DFT results

Q: What does DFT (r2SCAN) give for C3 Ca3 Se1 (space group P1, #1)?
A: The elastic constant C<sub>45</sub> is 1.1 GPa, the elastic constant C<sub>46</sub> is -3.3 GPa and the elastic constant C<sub>56</sub> is -8.7 GPa.

Q: What does r2SCAN+rVV10 give for Ba1 Bi3 (space group C2/m, #12)?
A: The elastic constant C<sub>44</sub> is 13.1 GPa, the elastic constant C<sub>55</sub> is 20.5 GPa, the elastic constant C<sub>66</sub> is 22.3 GPa, the elastic constant C<sub>15</sub> is 3.8 GPa, the elastic constant C<sub>25</sub> is -2.5 GPa and the elastic constant C<sub>35</sub> is 1.3 GPa.